Computed values

| compound | space group | functional | remark | enthalpy of mixing ΔH_mix from the C2/m end members Na5HF4 and Na5HCl4 [meV per atom] |
|---|---|---|---|---|
| Cl2F2HNa5 | C2/m, monoclinic | OFR2 | doubtful: it includes the strain energy of another functional's geometry | 50.47 |